Simulation summary

Compound; Space group; Method; Remark; Formation energy [eV/atom]
rhombohedral Al5NAs4; R3m; BEEF-vdW; -; -0.40
TiTa2B4; Immm; rMS-RPBEl; -; -0.91
tetragonal In2SbBi; I-42d; HSE; -; -0.15
monoclinic Ni4MgSb; C2/m; MACE-MPA-0 (machine-learned potential); doubtful; -0.11